{"formula": "Zr3HfC4", "sg": "Cmmm, No. 65", "case": "under -2.4% of biaxial strain in the (110) plane", "xc": "DFT-PBE", "D(E) averaged from about 0.4 eV below to about 0.4 eV above E_F [states/eV per atom]": 0.148}
{"formula": "zinc-blende AlAs", "sg": "F-43m", "case": "(110) surface, 4.1 Å film", "xc": "LAK", "VBM depth below vacuum [eV]": 5.93, "measured": "AlAs (F-43m): ionisation energy = 6 eV"}